DFT results

PBEsol predicts that YNbO4 in I41/amd has a hole mass (harmonic mean over directions) of 1.493 m_e, a shear modulus (Hill average) of 42.60 GPa, a Young's modulus (Hill average) of 115.7 GPa, an elastic constant C11 of 236.1 GPa, an elastic constant C12 of 70.76 GPa and an elastic constant C13 of 85.11 GPa.
r²SCAN predicts that InCd₂KTeSe₃ in #8 has a hole mass (harmonic mean over directions) of 0.409 m_e and a highest zone-centre vibration of the computed cell of 213.2 cm⁻¹.
TASK gives chalcopyrite ZnSiSb₂ a hole mass (harmonic mean over directions) of 0.152 m_e.
r²SCAN+rVV10 gives Hf₂PbBaO₆ in #44 a hole mass (harmonic mean over directions) of 1.156 m_e.
AM05 predicts that TlBr2I in P63/mmc (remark: doubtful) has a hole mass (harmonic mean over directions) of 2.231 m_e.
r²SCAN+D4 predicts that ordered In₀.₅Ga₀.₅S in #31 has a hole mass (harmonic mean over directions) of 0.694 m_e.
PBEsol predicts that Ba2SrSc4O9 in R-3m has a hole mass (harmonic mean over directions) of 1.201 m_e, a shear modulus (Hill average) of 67.01 GPa, a Young's modulus (Hill average) of 171.5 GPa, an elastic constant C11 of 239.4 GPa, an elastic constant C12 of 80.54 GPa and an elastic constant C13 of 63.97 GPa.
HSE06 predicts that RhAuO₂ in #194 (remark: doubtful) has a hole mass (harmonic mean over directions) of 1.980 m_e.
N12 predicts that ordered AlTe₀.₅Se₀.₂₅S₀.₂₅ in #160 has a hole mass (harmonic mean over directions) of 0.572 m_e.
rVV10 predicts that ThMgI₆ in #162 has a hole mass (harmonic mean over directions) of 1.065 m_e, a shear modulus (Hill average) of 6.70 GPa, a Young's modulus (Hill average) of 17.23 GPa, an elastic constant C11 of 23.36 GPa, an elastic constant C12 of 6.94 GPa and an elastic constant C13 of 4.76 GPa.
HLE17 gives PbSi₄C₅ in #82 a hole mass (harmonic mean over directions) of 1.117 m_e.
r²SCAN gives AgYS₂ in #10 a hole mass (harmonic mean over directions) of 0.446 m_e.
PBEsol predicts that AlScYN₃ in #156 (remark: doubtful: the gap is so narrow that the bands may be inverted) has a hole mass (harmonic mean over directions) of 0.431 m_e.
r²SCAN+SOC gives ordered Ga₀.₇₅In₀.₂₅As₀.₂₅Sb₀.₅P₀.₂₅ in #6 (remark: doubtful: the gap is so narrow that the bands may be inverted) a hole mass (harmonic mean over directions) of 0.055 m_e.
LDA gives K2PbSnP2 in P3m1 a hole mass (harmonic mean over directions) of 0.355 m_e, a shear modulus (Hill average) of 20.76 GPa, a Young's modulus (Hill average) of 51.33 GPa, an elastic constant C11 of 69.50 GPa and an elastic constant C12 of 20.86 GPa.
r²SCAN gives PbNa₂Br₄ in #65 a hole mass (harmonic mean over directions) of 1.333 m_e.
PBEsol predicts that CaRbCsFI₃ in #44 has a hole mass (harmonic mean over directions) of 0.958 m_e.
TM predicts that ordered Mo₀.₂₅W₀.₇₅S₃ in #75 has a hole mass (harmonic mean over directions) of 2.213 m_e.
r²SCAN+D3(BJ) gives AlAuS₂ in #72 a hole mass (harmonic mean over directions) of 0.298 m_e and an energy relative to the R-3m structure of 48.04 meV/atom.
mTASK predicts that InGeO3 in P-31m has a hole mass (harmonic mean over directions) of 0.815 m_e.
TASK predicts that HgCd₂STe₂ in #8 has a hole mass (harmonic mean over directions) of 0.238 m_e.
r²SCAN+SOC gives Cs2HfBrI5 in I4mm a hole mass (harmonic mean over directions) of 0.735 m_e.
TASK predicts that InSc₂YN₄ in #139 (remark: doubtful) has a hole mass (harmonic mean over directions) of 0.529 m_e.
r²SCAN predicts that ZrKCsF₆ in #149 (remark: doubtful) has a hole mass (harmonic mean over directions) of 3.564 m_e.
LDA predicts that Y₂SeS₂ in #15 (remark: doubtful) has a hole mass (harmonic mean over directions) of 0.908 m_e.
optB88-vdW gives ordered Cs₀.₄Rb₀.₆H in #12 (remark: doubtful) a hole mass (harmonic mean over directions) of 1.139 m_e.
r²SCAN gives Fr2Na3Br4Cl in C2/m (remark: doubtful) a hole mass (harmonic mean over directions) of 3.117 m_e.
HSE06 gives PbZn₂O₄ in #227 (remark: doubtful) a hole mass (harmonic mean over directions) of 1.813 m_e.
HSE06 predicts that ordered CdS₀.₅Se₀.₂₅Te₀.₂₅ in #115 (remark: doubtful) has a hole mass (harmonic mean over directions) of 0.323 m_e.
r²SCAN+rVV10 gives In3PO7 in R3m (remark: doubtful) a hole mass (harmonic mean over directions) of 2.708 m_e.
PBEsol predicts that MgCd₆Te₇ in #160 has a hole mass (harmonic mean over directions) of 0.187 m_e, a shear modulus (Hill average) of 13.75 GPa, a Young's modulus (Hill average) of 37.05 GPa, an elastic constant C11 of 62.89 GPa and an elastic constant C12 of 31.49 GPa.
mBEEF gives YLiTe₂ in #141 a hole mass (harmonic mean over directions) of 0.379 m_e.